DFT results

crystal	space group	system	functional	remark	result
ZrPtS₃Se	No. 8	lattice fixed to that of ZrSnS₃Se	r2SCAN+D3(BJ)	-	average distance from each atom to its closest neighbor 2.479 angstrom; avg. NN distance at the Pt site (6 neighbors) 2.476 angstrom
RbInTe	Cmcm	on the lattice of KInTe	r²SCAN	-	average distance from each atom to its closest neighbor 3.128 angstrom; avg. NN distance at the Rb site (8 neighbors) 3.669 angstrom
Ti₃SiB	No. 63	lattice fixed to that of Ti₃SiC	r²SCAN	-	average distance from each atom to its closest neighbor 2.229 angstrom; avg. NN distance at the B site (6 neighbors) 2.146 angstrom
Zr₄Cu₃	No. 139	lattice fixed to that of Ti₄Cu₃	r²SCAN	-	average distance from each atom to its closest neighbor 2.576 angstrom; first-shell ⟨d⟩ at the Zr site 2.879 angstrom
RhAu₈	No. 139	[001] axis strained by +3%, remaining dimensions unchanged	r²SCAN	-	average distance from each atom to its closest neighbor 2.840 angstrom; shortest Rh–neighbor distance in the first coordination shell 2.850 angstrom; maximum distance from Rh to its first-shell neighbors 2.921 angstrom
Ta₇W	No. 12	sheared by +4.5% between the [010] and [001] axes	r²SCAN	-	average distance from each atom to its closest neighbor 2.772 angstrom; shortest W–neighbor distance in the first coordination shell 2.758 angstrom; maximum distance from W to its first-shell neighbors 2.894 angstrom
Al5GaN5As	P1	+2.4% biaxial strain in the (001) plane, other dimensions held	HSE06	-	average distance from each atom to its closest neighbor 1.972 angstrom; shortest N–neighbor distance in the first coordination shell 1.924 angstrom; maximum distance from N to its first-shell neighbors 2.096 angstrom
A-type yttrium oxide	No. 164	[11̄00] axis strained by -3.6%, remaining dimensions unchanged	HSE06	-	average distance from each atom to its closest neighbor 2.221 angstrom; shortest Y–neighbor distance in the first coordination shell 2.158 angstrom; maximum distance from Y to its first-shell neighbors 2.549 angstrom
NiAs-type scandium monotelluride	No. 194	(101̄0)-plane biaxial strain: -1.5%, cell clamped out of plane	r²SCAN	-	average distance from each atom to its closest neighbor 2.921 angstrom; shortest Te–neighbor distance in the first coordination shell 2.921 angstrom; maximum distance from Te to its first-shell neighbors 2.929 angstrom
FeIn2S4	I-4	-1.5% biaxial strain in the (110) plane, other dimensions held	r²SCAN	-	average distance from each atom to its closest neighbor 2.366 angstrom; shortest Fe–neighbor distance in the first coordination shell 2.322 angstrom; maximum distance from Fe to its first-shell neighbors 2.327 angstrom
Au₅InF₈	No. 12	-	HSE06	doubtful: two programs disagree under PBEsol	average distance from each atom to its closest neighbor 2.047 angstrom
Li₂BaCrO₄	No. 121	90° spin spiral	PBEsol	-	average distance from each atom to its closest neighbor 1.955 angstrom
Ru2AgCu5	P3m1	on the lattice of Ru2NiCu5	r²SCAN	-	average distance from each atom to its closest neighbor 2.502 angstrom; avg. NN distance at the Ag site (12 neighbors) 2.664 angstrom
YRu₄Si₆	No. 121	[110] axis strained by -4.5%, remaining dimensions unchanged	r²SCAN	-	average distance from each atom to its closest neighbor 2.349 angstrom; shortest Y–neighbor distance in the first coordination shell 2.922 angstrom; maximum distance from Y to its first-shell neighbors 3.343 angstrom
Ti₂Al₂C₃	No. 12	lattice fixed to that of Hf₂Al₂C₃	r²SCAN	-	average distance from each atom to its closest neighbor 2.044 angstrom; avg. NN distance at the Ti site (5 neighbors) 2.250 angstrom
TaCo₂Ni	No. 119	sheared by +4.5% between the [100] and [001] axes	r²SCAN	-	average distance from each atom to its closest neighbor 2.520 angstrom; shortest Ta–neighbor distance in the first coordination shell 2.526 angstrom; maximum distance from Ta to its first-shell neighbors 2.635 angstrom
Zr₃S₂Se₂Te₂	No. 164	(0001)-plane biaxial strain: +2%, cell clamped out of plane	r2SCAN+D3(BJ)	-	average distance from each atom to its closest neighbor 2.696 angstrom; shortest S–neighbor distance in the first coordination shell 2.570 angstrom; maximum distance from S to its first-shell neighbors 2.570 angstrom
HfFe₂Al	No. 225	[110] axis strained by +2%, remaining dimensions unchanged	PBEsol	-	average distance from each atom to its closest neighbor 2.576 angstrom; shortest Hf–neighbor distance in the first coordination shell 2.581 angstrom; maximum distance from Hf to its first-shell neighbors 2.608 angstrom
Mg₃Nb₆O₁₁	No. 164	(0001)-plane biaxial strain: -2.25%, cell clamped out of plane	HSE06	-	average distance from each atom to its closest neighbor 2.002 angstrom; shortest O–neighbor distance in the first coordination shell 1.929 angstrom; maximum distance from O to its first-shell neighbors 2.178 angstrom
SrAl2ZrO6	R32	on the lattice of BaAl2ZrO6	HSE06	-	average distance from each atom to its closest neighbor 1.986 angstrom; avg. NN distance at the Sr site (12 neighbors) 2.705 angstrom
C₁₆H₂₈CuN₂O₂	No. 15	(100)-plane biaxial strain: -2.25%, cell clamped out of plane	HSE06+D3	-	average distance from each atom to its closest neighbor 1.140 angstrom; shortest C–neighbor distance in the first coordination shell 1.079 angstrom; maximum distance from C to its first-shell neighbors 1.504 angstrom
CdZn₃O₄	No. 115	(001)-plane biaxial strain: -2.25%, cell clamped out of plane	HSE06	-	average distance from each atom to its closest neighbor 1.986 angstrom; shortest O–neighbor distance in the first coordination shell 1.961 angstrom; maximum distance from O to its first-shell neighbors 2.159 angstrom
Ti₅Ir₆Cu	No. 71	lattice fixed to that of Ti₅Co₆Cu	r²SCAN	-	average distance from each atom to its closest neighbor 2.506 angstrom; first-shell ⟨d⟩ at the Ir site 2.687 angstrom
Ta₅Nb₄	No. 69	[010] axis strained by -2.25%, remaining dimensions unchanged	r²SCAN	-	average distance from each atom to its closest neighbor 2.823 angstrom; shortest Ta–neighbor distance in the first coordination shell 2.824 angstrom; maximum distance from Ta to its first-shell neighbors 2.862 angstrom
Nb₃MoSe₂Te₆	No. 156	[11̄00] axis strained by -1.5%, remaining dimensions unchanged	r2SCAN+rVV10	-	average distance from each atom to its closest neighbor 2.721 angstrom; shortest Te–neighbor distance in the first coordination shell 2.716 angstrom; maximum distance from Te to its first-shell neighbors 2.787 angstrom
V₂MoGe₂	No. 127	(110)-plane biaxial strain: +2%, cell clamped out of plane	r²SCAN	-	average distance from each atom to its closest neighbor 2.535 angstrom; shortest Mo–neighbor distance in the first coordination shell 2.569 angstrom; maximum distance from Mo to its first-shell neighbors 2.600 angstrom
TiTa₂C	No. 65	lattice fixed to that of ZrTa₂C	r²SCAN	-	average distance from each atom to its closest neighbor 2.208 angstrom; avg. NN distance at the Ti site (2 neighbors) 2.419 angstrom
Zn2OCl2	Fddd	+1.5% uniaxial strain along [001], other dimensions held	HSE06	-	average distance from each atom to its closest neighbor 2.181 angstrom; shortest Cl–neighbor distance in the first coordination shell 2.442 angstrom; maximum distance from Cl to its first-shell neighbors 2.442 angstrom
CaAlCl5	C2/c	on the lattice of CaTiCl5	r²SCAN	-	average distance from each atom to its closest neighbor 2.396 angstrom; avg. NN distance at the Al site (6 neighbors) 2.354 angstrom
Au₆ZnGa	No. 65	sheared by +0.75% between the [010] and [100] axes	r²SCAN	-	average distance from each atom to its closest neighbor 2.758 angstrom; shortest Zn–neighbor distance in the first coordination shell 2.710 angstrom; maximum distance from Zn to its first-shell neighbors 3.073 angstrom
1T-platinum diselenide	-	sheared by +1.12% between the [11̄00] and [112̄0] axes	r2SCAN+D3(BJ)	-	average distance from each atom to its closest neighbor 2.509 angstrom; shortest Se–neighbor distance in the first coordination shell 2.509 angstrom; maximum distance from Se to its first-shell neighbors 2.519 angstrom
MoCu₅	No. 189	lattice fixed to that of MoPd₅	r²SCAN	-	average distance from each atom to its closest neighbor 2.728 angstrom; avg. NN distance at the Cu site (12 neighbors) 2.761 angstrom